Calculated properties

| Compound | Space group | System | Theory | Remark | Result |
|---|---|---|---|---|---|
| Ta8Ru3Mg | P4/mmm | - | MACE-MPA-0 (machine-learned potential) | - | bulk modulus B_0 185 GPa |
| V4ZnC2As | P-6m2, no. 187 | - | PET-OMat-S (machine-learned potential) | - | elastic stiffness c44 116.6 GPa; ν_H 0.241; longitudinal acoustic velocity (polycrystalline average) 6.756 km s⁻¹; isotropic aggregate V_S 3.948 km s⁻¹; Debye temperature (elastic) 568.4 K |
| La4NiO8 | Cmmm, no. 65 | uniaxial strain ∥ [001]: +0.5% | r2SCAN | - | volume 13.8 Å^3/atom |
| carbon dioxide-III | - | P = 2 GPa | rVV10 | - | hole effective mass (harmonic mean over directions) 2.341 m_0 |
| ZnPd3 | P63/mmc | - | PET-OMat-S (machine-learned potential) | - | polycrystalline shear modulus in the Voigt-Reuss-Hill approximation 33.85 GPa; VRH-averaged elastic modulus E 94.71 GPa; elastic stiffness c11 203.0 GPa; elastic stiffness c12 145.2 GPa; elastic stiffness c13 117.0 GPa; elastic stiffness c33 242.9 GPa |
| Mn2Ru5Co | P3m1 | - | r2SCAN | - | formation enthalpy 0.06 eV atom⁻¹ |
| CS2 (carbon bisulfide) | P63/mmc, no. 194 | P = 1.5 GPa | LDA | - | volume 12.5 Å^3/atom |
| MnNiTe2O8 | P-3m1, no. 164 | - | HSE06 | doubtful: the run may have ended in a false, metastable or unconverged electronic or spin state | formation enthalpy -0.81 eV atom⁻¹ |
| C7H5P | Pc, no. 7 | - | rVV10 | - | volume 11.8 Å^3/atom |
| ScAg2O4 | I41/a, no. 88 | (001) in-plane biaxial strain of -1% | r2SCAN | - | strain-induced change in total energy 2.242 meV per atom; mean biaxial stress (tension positive) -2.842 GPa |
| Al5N3PSb | R3m | - | PBEsol | - | electronic DOS in a window of about ±0.2 eV centered on the Fermi energy 0.177 states/eV per atom |
| HfCrN | P4/nmm | - | r2SCAN | doubtful | Debye temperature (elastic) 493.9 K |
| Hf4SnS3Se7 | P3m1, no. 156 | uniaxial strain ∥ [1-100]: -0.8% | PBE0 | - | theoretical minimum direct energy gap 2.597 eV |
| LaY2Co4In2 | C2/m, no. 12 | - | SevenNet-l3i5 (machine-learned potential) | - | volume 20.3 Å^3/atom |
| HgZn3STe3 | R3m, no. 160 | (0001) in-plane biaxial strain of +1.5% | HSE06 | - | theoretical minimum direct energy gap 0.630 eV |
| Li2Se (dilithium selenide) | Pn-3m, no. 224 | - | AM05 | doubtful: the cell is unstable against strain in DFT | elastic stiffness c11 14.82 GPa; elastic stiffness c12 17.54 GPa; elastic stiffness c44 5.08 GPa |